First-principles data

Cl diffusion along the (10-11)[1-210] symmetric tilt grain boundary in hcp Ru
functional: RPBE
remark: the same calculation in r2SCAN missed its lab check
activation energy for diffusion along [1-210] (including any defect formation energy): 2.41 eV
activation energy for diffusion along [10-1-2] (including any defect formation energy): 3.47 eV
change in diffusion activation energy from bulk to boundary (direction of lowest activation energy): -1.41 eV
ΔQ + E_seg for the direction of lowest activation energy, with ΔQ = Qgb − Q_bulk: -2.02 eV

F transport along the symmetric Σ13 (431)[-111] tilt grain boundary in bcc Mo
functional: DFT (PBEsol)
remark: the same calculation in r2SCAN missed its lab check
activation energy for diffusion along [-111] (including any defect formation energy): 0.65 eV
activation energy for diffusion along [2-57] (including any defect formation energy): 1.81 eV
change in diffusion activation energy from bulk to boundary (direction of lowest activation energy): 0.00 eV
ΔQ + E_seg for the direction of lowest activation energy, with ΔQ = Qgb − Q_bulk: -2.28 eV

Zn diffusion along the coincidence interface of Cu(111) with C-terminated 3C-SiC(-1-1-1), matched at 13:9 surface cells, rotated by 13.9°, SiC strained by -1.4% and -1.4%
functional: DFT (PBEsol)
remark: the same calculation in r2SCAN missed its lab check; an idealized interface
activation energy for diffusion along [-101] (including any defect formation energy): 1.24 eV
activation energy for diffusion along [1-21] (including any defect formation energy): 1.24 eV
change in diffusion activation energy from bulk to boundary (direction of lowest activation energy): -0.77 eV
ΔQ + E_seg for the direction of lowest activation energy, with ΔQ = Qgb − Q_bulk: -0.83 eV

Cu diffusion along the Σ11 (113)[1-10] symmetric tilt grain boundary in fcc Ir
functional: DFT (PBEsol)
remark: the same calculation in r2SCAN missed its lab check
activation energy for diffusion along [1-10] (including any defect formation energy): 2.98 eV
activation energy for diffusion along [33-2] (including any defect formation energy): 4.06 eV
change in diffusion activation energy from bulk to boundary (direction of lowest activation energy): -1.38 eV
ΔQ + E_seg for the direction of lowest activation energy, with ΔQ = Qgb − Q_bulk: -1.61 eV

sulfur diffusion along the Σ5 (210)[001] symmetric tilt grain boundary in fcc rhodium
functional: DFT (PBEsol)
remark: the same calculation in r2SCAN missed its lab check
activation energy for diffusion along [001] (including any defect formation energy): 1.17 eV
activation energy for diffusion along [1-20] (including any defect formation energy): 1.59 eV
change in diffusion activation energy from bulk to boundary (direction of lowest activation energy): -1.33 eV
ΔQ + E_seg for the direction of lowest activation energy, with ΔQ = Qgb − Q_bulk: -3.14 eV

intergranular diffusion of Cl along the Σ5 (001) twist grain boundary of fcc Cu
functional: DFT (PBEsol)
remark: the same calculation in r2SCAN missed its lab check
activation energy for diffusion along [310] (including any defect formation energy): 0.97 eV
activation energy for diffusion along [-130] (including any defect formation energy): 0.97 eV

As hopping along the Rh/TiN coincidence interface (Rh(111) ∥ TiN(111), Ti-terminated), lattices matched 16:13 by surface cells, in-plane rotation 13.9°, TiN lattice strained to fit by -0.4% and -0.4%
functional: r2SCAN meta-GGA
remark: this method missed its lab check; an idealized interface
activation energy for diffusion along [-101] (including any defect formation energy): 2.71 eV
activation energy for diffusion along [1-21] (including any defect formation energy): 2.71 eV
change in diffusion activation energy from bulk to boundary (direction of lowest activation energy): -0.03 eV
ΔQ + E_seg for the direction of lowest activation energy, with ΔQ = Qgb − Q_bulk: -0.23 eV

bulk diffusion of molybdenum in bcc tungsten
functional: r2SCAN meta-GGA
remark: this method missed its lab check
Arrhenius activation energy for diffusion, including any point-defect formation term: 5.43 eV